Calculations on the (100) surface of Cs4PdTe2Br2 [Cmmm] with r2SCAN+rVV10 (remark: perhaps lowered by a distortion) yield a surface formation energy of 0.35 J/m^2.
Calculations on the orthorhombic SnSc₄CsO₂Te₂(001) surface [Amm2, orthorhombic] with r²SCAN yield a surface formation energy of 0.15 J/m^2.
Calculations on orthorhombic Zn₅Ba₄As₄O₃ [C222₁, orthorhombic] with r2SCAN+rVV10 yield a calculated energy gap of 0.52 eV.
Calculations on the monoclinic Cu₂SiTe₃(001) surface [Cc, monoclinic] with r²SCAN (remark: may be polar) yield a surface formation energy of 0.39 J/m^2.
Calculations on orthorhombic BiGeTe₃ [Cmc2₁, orthorhombic] with r2SCAN+rVV10 yield a heat of formation of -0.19 eV per atom.
With optB86b-vdW, we obtain for BaBiSe2F [P4/nmm] a mean atomic volume of 27.0 Å³/atom.
With r²SCAN, we obtain for a neutral nitrogen monovacancy in hexagonal TaScN₂ [P6₃/mmc, hexagonal] (at the N-rich extreme) a ΔE_f of 4.58 eV.
Calculations on Sc3TiAs4 [P63/mmc] with r²SCAN yield a shear modulus of 65 GPa and a modulus of elasticity of 159 GPa.
With r2SCAN+rVV10, we obtain for Li5SbTe [P4/mmm] a crystallographic density D_x of 3.42 g/cm3, a signed distance to the hull of all other phases (positive above) of 29 meV atom⁻¹ and a cohesive energy of 2.81 eV per atom.
Calculations on trigonal Be₅MgSr₃As₆ [P31m, trigonal] with r2SCANh yield a net magnetization of 0.00 μB/atom.
With r²SCAN, we obtain for the (111) surface of NiCuZn2 [P4/mmm] (no spin) a work function φ of 4.83 eV.
With the study of doping limits (r2SCAN, against HSE06's band edges), we obtain for monoclinic Ga₃Mg₃N₅ [P2/m, monoclinic] a p-type doping limit relative to the valence band maximum of 1.41 eV, a depth of the n-type pinning level below the bottom of the conduction band of 0.73 eV and a doping limit (lesser of n-type and p-type) of 0.73 eV.
With r²SCAN, we obtain for hexagonal Rh₃Nb [P6₃/mmc, hexagonal] a compression modulus of 274 GPa.
With r²SCAN, we obtain for the orthorhombic VTi₃CaSiN₃(010) surface [Cmcm, orthorhombic] a work function φ of 2.50 eV.
With r²SCAN, we obtain for cubic Hg₃AgY₄ [Im-3m, cubic] a crystallographic density D_x of 8.84 g/cm3, a signed distance to the hull of all other phases (positive above) of -1 meV atom⁻¹, a cohesive energy of 3.13 eV per atom and a Fermi-level density of states of 0.53 per eV per atom.
Calculations on rhombohedral OsCeRa₂O₆ [R-3m, rhombohedral] with HSE06 yield a calculated lowest direct bandgap of 1.24 eV.